DFT results

wurtzite AlN [P63mc], Zr(Al)–Ge(Al) center, charge +1, spin 1/2, about Cs symmetry, nucleus: N with 3 Al at 1.84 to 1.88 Å and 1 Zr at 2.14 Å, 2.14 Å from the atom with the most spin by HSE06 (remark: this charge is never the stable one) => principal ¹⁴N hyperfine value (smallest in size) -1.32 MHz, principal ¹⁴N hyperfine value (middle in size) -1.57 MHz, principal ¹⁴N hyperfine value (largest in size) 4.69 MHz, core-polarization part of the isotropic ¹⁴N hyperfine coupling -1.09 MHz
wurtzite GaN [P63mc], Be on Ga's site, charge 0, spin 1/2, about C3v symmetry, nucleus: N with 1 Be at 1.71 Å and 3 Ga at 1.95 to 1.97 Å, 3.31 Å from the atom with the most spin, mean of 3 alike by HSE06 => principal ¹⁴N hyperfine value (smallest in size) 0.32 MHz, principal ¹⁴N hyperfine value (middle in size) 0.33 MHz, principal ¹⁴N hyperfine value (largest in size) 3.61 MHz, core-polarization part of the isotropic ¹⁴N hyperfine coupling -1.00 MHz